Computed values

Dy2Ni3Ga5 [Ibam]; r2SCAN; bulk modulus 115 GPa